Computed values

Calculations on an ordered alloy with P on 1 of 8 N sites in AlN (P63mc) (wurtzite structure, neutral Al8N7P cell of symmetry P3m1, in tension along [0001], other stresses relaxed) with r2SCAN meta-GGA yield a true stress at 1% elongation of 3.04 GPa, a true stress at 2.5% elongation of 7.66 GPa, a true stress at 5% elongation of 15.2 GPa, a true stress at 7.5% elongation of 22.2 GPa, a true stress at 10% elongation of 27.8 GPa and a true stress at 11.2% elongation of 29.8 GPa.
With PBEsol ΔSCF on HSE06 geometries, we obtain for a Si atom (bonded to 3 O at 1.60 to 1.66 Å and 1 Ga at 2.62 Å; 1.5 Å from the defect's centre; 1.8 Å into the amorphous SiO2 from the interface at the Ga face (0001) of GaN) at an O vacancy (charge 0; 1.2 Å into the amorphous SiO2 from the interface at the Ga face (0001) of GaN) in a stack of SiO<sub>2</sub>/GaN structure with polar interfaces (remark: atoms' shifts narrowly missed their lab check; one small model of the interface; the frozen core made Si's shifts 12% too large in test molecules) a Si 2p BE shift vs. the same atom without the defect of -0.32 eV, a Si 2p chemical shift due to initial-state effects, relative to the same atom in the defect-free system of 0.48 eV and a contribution of final-state screening to the silicon 2p XPS shift compared with the same atom without the defect of -0.80 eV.
With r2SCAN meta-GGA, we obtain for the point defect Cr<sub>Si</sub> in Si<sub>2</sub>N<sub>2</sub>O (Cmc2<sub>1</sub>) (minimum-energy configuration at every charge state) (remark: not checked against measurements) a relaxation volume in charge state -2 with the Fermi level at the valence band maximum of 16.3 Å3 and a relaxation volume in charge state -2 with the Fermi level at the conduction band minimum of -5.0 Å3.
With r2SCAN + Boltzmann transport with a constant mean free path, we obtain for LaGaBi<sub>2</sub> (P6/mmm) (geometry optimized at the r²SCAN level) (remark: this method missed its lab check; without dispersion, so weakly bound layers or chains may lie too far apart; the bands' parts of the mean Hall coefficient nearly cancel, so unequal scattering could change even its sign; so anisotropic that a polycrystal's value can lie far from the mean) a 1/(e·abs(mean R<sub>H</sub>)) at 295 K of 0.628 ×10²² cm⁻³ and a μ<sub>H</sub>/λ at 295 K (mean free path λ in nm) of 3.06 cm2/V·s.
With transition-state theory on rev-vdW-DF2//r2SCAN+rVV10, we obtain for the reaction [C5H7N2]* + Ru(tmm)(CO)3 → [C5H7N2]Ru(tmm)(CO)2* + CO (Ru(tmm)(CO)3 = tricarbonyl(trimethylenemethane)ruthenium) at a full inhibitor layer of 1,3-dimethylimidazol-2-ylidene (bound by IMe → C5H7N2* + ½ H2; 3.8 per nm²), less one molecule per cell, on bare Ru(0001) (1.57 nm² cell, gas at 10 Pa) (remark: not checked against measurements; from a constrained structure, not a true saddle; the top may be a constrained point on the way into the layer; with estimated vibrations) a log10(k/s⁻¹) from the adsorbed state at 250 °C of -4.7.
With HSE06 hybrid DFT, we obtain for Zr<sub>6</sub>PtSb<sub>2</sub> (P-62m) (geometry optimized at the r²SCAN level) a ballistic conductance per unit area across the (0001) plane of 0.728 ×10¹⁵ S/m², a ballistic conductance per unit area across the (10-10) plane of 0.164 ×10¹⁵ S/m², a ballistic conductance per unit area across the (11-20) plane of 0.165 ×10¹⁵ S/m² and a ballistic conductance per unit area across the (10-11) plane of 0.642 ×10¹⁵ S/m².
With HSE06 hybrid DFT, we obtain for O-vacancy defect in a-In-Ga-Zn-O of metal composition In:Ga:Zn = 10:1:1 (atomic) (structure 1, 177 atoms per cell) (remark: a learned potential made the glass; not checked against measurements) an effective long-range hopping barrier with the deepest site as energy zero, charge +2 of 1.37 eV.
Calculations on an O atom (bonded to 1 In, 1 Ga and 2 Zn at 1.89 to 2.36 Å) in melt-quenched amorphous InGaZnO<sub>4</sub> (quench rate 270 K/ps) (defect-free, melt-quenched sample 1) with LAK on r2SCAN geometries (remark: such values missed their lab check; a learned potential made the glass) yield a C_Q (e²qQ/h) of ¹⁷O of -2.22 MHz.
Calculations on the reaction C<sub>2</sub>H<sub>4</sub>* + O* → CH<sub>2</sub>CH* + OH* on the Pt(111) surface with optB88-vdW//rev-vdW-DF2 (remark: not checked against measurements) yield a ΔE<sub>r</sub> (each adsorbed species calculated separately) of 0.14 eV.
Calculations on gaseous Cu(nacnac)(PEt3) (nacnac: N,N'-dimethyl-2,4-pentanediiminato) with PBE0-D3(BJ) yield a min. d(Cu-N) (central atom–ligand) of 1.934 Å, a largest Cu-N separation between central Cu and a ligand N of 1.940 Å, a central-atom-to-ligand Cu-P distance of 2.140 Å, an intrinsic atomic orbital partial charge on the central copper of 0.62 e and a QTAIM charge on the central Cu of 0.47 e.
With r2SCAN+rVV10, we obtain for a free-standing Hf<sub>0.5</sub>Zr<sub>0.5</sub>O<sub>2</sub> slab (parent phase: polar orthorhombic Pca21, orientation: (001), cation layers: 6) (c-axis polarization, plane-by-plane Hf/Zr alternation, 1 extra Cl⁻ on the + surface and as many extra H⁺ on the − surface per 26 Å² cell) (remark: not checked against measurements; sensitive to the arrangement of H) a vacuum level of the positively polarized surface relative to the negatively polarized surface of 0.40 eV.
Calculations on the reaction O-H* + Ru(tmm)(CO)3 → O-Ru(CO)3(tmm·H)* (Ru(tmm)(CO)3 = tricarbonyl(trimethylenemethane)ruthenium) at a full inhibitor layer of butyl(dimethylamino)dimethylsilane (bound by SiMe2(nBu)(NMe2) + H* → SiC6H15* + C2H7N; 0.7 per nm²) on methylated a-SiO<sub>2</sub> representing SiOCH, with surface densities of 2.8 nm⁻² for Si-CH<sub>3</sub> and 1.4 nm⁻² for OH (at a gas pressure of 10 Pa, in a 1.45 nm² simulation cell) with transition-state theory on ωB97M-V//r2SCAN+rVV10 (remark: not checked against measurements; a higher saddle may lie on the way; an unconfirmed saddle; one patch of a glass that a learned potential made; the slab may have a lower form; with estimated vibrations) yield an Arrhenius activation energy E<sub>a</sub> with the adsorbed state as initial state, T = 250 °C of 1.77 eV, a log10(k/s⁻¹) from the adsorbed state at 250 °C of -4.0, a log10 of the reverse rate constant in s⁻¹ at 250 °C of 2.4 and a log₁₀ of the forward reaction rate per surface site (s⁻¹) at 250 °C, back reaction ignored of -11.8.
Calculations on the SnH⁻ + Cl dissociation channel of electron attachment to an isolated SnHCl molecule with B2GP-PLYP-D3(BJ)//ωB97X-D3(BJ) (remark: not checked against measurements) yield a 0 K thermochemical threshold energy of 2.74 eV.
With r2SCAN meta-GGA, we obtain for O solute at the (10-12)[1-210] symmetrical tilt grain boundary in hcp Ti (0.81 nm² per solute atom) (remark: not checked against measurements; the host has moments that may be an artifact) a ΔE<sub>seg</sub>,FS of an interstitial solute from bulk Ti, no solute repositioning after cleavage (negative if bound) of 0.37 eV.
With ωB97X-D3(BJ), we obtain for the transition state of the gas-phase ligand exchange SiH3N(CH3)2 + Zn(C2H5)2 → SiH2(CH2CH3)(N(CH3)2) + ZnH(C2H5) (singlet-state reaction) a Si···H separation in the bond undergoing cleavage of 1.58 Å, a Mayer bond order of the breaking Si–H bond of 0.70, a Zn···C separation in the bond undergoing cleavage of 2.21 Å, a Mayer bond order of the breaking Zn–C bond of 0.42, a d(Si–C) of the forming bond of 2.20 Å and a Mayer bond order of the forming Si-C bond of 0.61.
Calculations on the reaction CH3OH* + O* → CH3O* + OH* on Mo(321) with rev-vdW-DF2 (remark: not checked against measurements) yield a ΔE<sub>r</sub> (each adsorbed species calculated separately) of -0.95 eV.
With r2SCAN+rVV10//rev-vdW-DF2, we obtain for the reaction CH3C(O)O* → CH2C(O)O* + H* on Co(0001) (remark: the same calculation in rev-vdW-DF2 missed its lab check) an E<sub>a</sub> from the adsorbed reactant of 1.14 eV.
With transition-state theory on optB88-vdW//r2SCAN+rVV10 (no better than guessing on published processes), we obtain for the initial uptake of MoCl5 after the inhibitor (dimethylamino)trimethylsilane (100 Pa; a layer with a one-molecule gap in each cell wherever it stays) on clean copper (111) versus OH-terminated amorphous SiO<sub>2</sub> (4.1 OH/nm²) (under 10 Pa of precursor) (remark: r2SCAN+rVV10 missed its lab check on sticking probabilities; first steps on ideal surfaces, not a film's selectivity; one patch of a glass that a learned potential made; the slab has a lower form; this approach missed its lab check on selectivity) a log10 of the Cu(111)/SiO<sub>2</sub> uptake rate ratio at 250 °C of 5.6.
Calculations on the initial uptake of (1-ethyl-1,4-cyclohexadiene)(ethylbenzene)ruthenium after the inhibitor butylphosphonic acid (100 Pa; a full layer wherever it stays) on bare (100) face of TiN vs. amorphous SiO<sub>2</sub> with 4.1 OH per nm² (under 10 Pa of precursor) with transition-state theory on rev-vdW-DF2//r2SCAN+rVV10 (no better than guessing on published processes) (remark: this method missed its lab check on sticking probabilities; first steps on ideal surfaces, not a film's selectivity; one patch of a glass that a learned potential made; the reference surface relaxed to a lower form; the slab has a lower form; this approach missed its lab check on selectivity; uptake on SiO2 may be too low; uptake on TiN(100) may be too low) yield a log₁₀ of the uptake selectivity ratio, TiN(100) over SiO<sub>2</sub>, at 150 °C of -75.6, a log₁₀ of the uptake selectivity ratio, TiN(100) over SiO<sub>2</sub>, at 250 °C of -62.2 and a log₁₀ of the uptake selectivity ratio, TiN(100) over SiO<sub>2</sub>, at 350 °C of -53.0.
Calculations on wurtzite GaN with Mg on 16.7% of the cation sites and Si on 16.7% of the cation sites (stress-free, one quasi-random Ga32Mg8Si8N48 cell, uniform polarization reversal through the layered hexagonal structure) with r2SCAN+rVV10 yield a volume per cation site (TS) of 21.45 Å3, a c/a ratio at the transition state of 1.367 and a calculated energy band gap (at the transition state) of 1.97 eV.
With PBEsol + Landauer transport, we obtain for the non-symmetric 44° grain boundary on (0 1 -3)_1/(0 2 -1)_2 in NiSi of the MnP type (remark: the same calculation in r2SCAN missed its lab check on pure metals' clean boundaries; may not be converged) a Sharvin-corrected specific resistance of 1.97 fΩ m², a mean electron reflection probability for incidence from the (0 1 -3) grain of 49.6 %, a mean electron reflection probability for incidence from the (0 2 -1) grain of 54.7 % and a Landauer conductance divided by cross-sectional area of 0.2640 ×10¹⁵ S/m².
Calculations on the gas-phase reaction Mg(tBu)Cl → MgCl + tBu with ωB97M-V//PBE0-D3(BJ) (remark: not checked against measurements) yield a BDE_298 of 207.0 kJ mol⁻¹, a reaction Gibbs energy, Δ<sub>r</sub>G, at T = 298 K and p = 1 bar of 156 kJ mol⁻¹, a reaction Gibbs energy, Δ<sub>r</sub>G, at T = 500 K and p = 1 bar of 120 kJ mol⁻¹ and a reaction Gibbs energy, Δ<sub>r</sub>G, at T = 700 K and p = 1 bar of 84 kJ mol⁻¹.
Calculations on an O atom (bonded to 3 In and 1 Zn; 3.41 Å from the defect) at interstitial H (charge +1; as a hydroxyl; nearest metals In at 2.6 Å, In at 2.6 Å, In at 2.7 Å, In at 3.1 Å and In at 3.3 Å) in amorphous phase of In-Ga-Zn-O with 3:1:2 cation stoichiometry with r2SCAN meta-GGA (remark: not checked against measurements; a learned potential made the glass; without the cell's charged background, about 0.2 eV higher per unit of positive charge; with the core hole its sign may differ) yield an initial-state contribution to the O 1s binding energy shift from the average over O atoms in the defect-free film of 0.06 eV and an O 1s binding energy shift without final-state effects, relative to the same atom in the absence of the defect of -0.03 eV.
Calculations on Si<sub>Hf</sub>–Ta<sub>Hf</sub> in monoclinic HfO<sub>2</sub> (charge +1, C1 symmetry, local vibrational mode: the highest of 2, mainly a stretch of O-Si) with r2SCAN meta-GGA yield a fraction of the mode's kinetic energy on one O atom 1.64 Å from the defect Si atom of 0.73, a KE(defect Si)/KE(mode) of 0.18 and a fraction of the mode's kinetic energy on one O atom 1.72 Å from the defect Si atom of 0.04.
With r2SCAN+rVV10, we obtain for the etch step (*Si)2(*SiH)Si(NH2) + H2O(g) → (*Si)2Si(NH2)(OH) + *SiH2 (H2O breaking the Si-Si dimer bond) on Si(100)-(2×1):H with one H per dimer atom (in-plane cell area of 1.18 nm²) a change in the slab's outward dipole per simulation cell on going from the unreacted surface to the saddle point of 0.21 e Å, a Hirshfeld atomic charge q(O) of the reacting atom at the TS of -0.15 e, a Hirshfeld atomic charge q(H) of the reacting atom at the TS of 0.12 e and a Δμ<sub>z</sub> per cell (surface with adsorbed products − initial surface, z pointing out of the surface) of -0.01 e Å.
With dielectric-dependent range-separated hybrid r2SCAN, we obtain for lithium adatom on a free-standing trigonal-prismatic (2H) WSe<sub>2</sub> monolayer (remark: depends on the cell's size; a charge is only barely stable; such values missed their lab check) a transition level ε(-1/0) measured from the VBM of 2.50 eV, a transition level ε(-1/0) measured down from the CBM of 0.07 eV and a vacuum-aligned ε(0/-1) of -3.26 eV.
With LAK on r2SCAN geometries, we obtain for an O atom (bonded to 2 In and 1 Ga at 1.85 to 2.12 Å) in amorphous phase of In-Ga-Zn-O with 5:1:3 cation stoichiometry (defect-free, melt-quenched sample 4) (remark: such values missed their lab check; a learned potential made the glass) a C_Q (e²qQ/h) of ¹⁷O of 5.50 MHz.
Calculations on gaseous GeH2(PH3) (name: dihydrido(phosphine)germanium) with ωB97X-D3(BJ) yield a germanium–hydrogen distance (centre to ligand) of 1.588 Å, a R_Ge–P of 2.403 Å, an angle between two Ge–H bonds of 93 degrees and a hydrogen–germanium–phosphorus angle of 84 degrees.
Calculations on the 9 non-hydroxyl O atoms (those within 4 Å of the defect) at interstitial H (charge -1; as a hydroxyl; nearest metals Ga at 2.4 Å, In at 2.7 Å, In at 2.8 Å, Zn at 3.0 Å and In at 3.0 Å) in amorphous phase of In-Ga-Zn-O with 1:1:2 cation stoichiometry with r2SCAN meta-GGA (remark: not checked against measurements; a learned potential made the glass; it may ionize in a larger cell; metals trap two of the electrons, and in HSE06 such forms are almost never as stable as charge +1; includes a lasting rearrangement of the glass; without the cell's charged background, about 0.2 eV higher per unit of positive charge) yield an average O 1s XPS binding-energy shift (initial-state approximation, referenced to the same atoms without the defect) of -0.01 eV.
Calculations on Al-doped antipolar orthorhombic Pbca ZrO<sub>2</sub> with 6.25% Al on the cation sites and 1.56% charge-compensating O vacancies on the O sites (0% biaxial strain relative to the polar phase's (111) plane, lowest-energy orientation for this phase, one Zr<sub>30</sub>Al<sub>2</sub>O<sub>63</sub> SQS cell) with r2SCAN+rVV10 (remark: not checked against measurements) yield a shortest pseudocubic lattice parameter of 5.046 Å, a middle pseudocubic lattice parameter of 5.079 Å and a maximum pseudocubic lattice parameter of 5.235 Å.
With PBE0-D3(BJ), we obtain for gaseous SiBr2 a R(Si-Br) of 2.25 Å.
With r2SCAN+rVV10, we obtain for polar orthorhombic (Pca21) ZrO2 with Sc on 6.25% of the cation sites and compensating vacancies on 1.56% of the O sites (clamped to the polar phase's (111) plane at -2% biaxial strain, in its own lowest orientation, one quasi-random Zr30Sc2O63 cell) a volume per cation site of 33.15 Å3 and a (σ<sub>xx</sub> + σ<sub>yy</sub>)/2 with z along the plane normal, tensile positive of -7.8 GPa.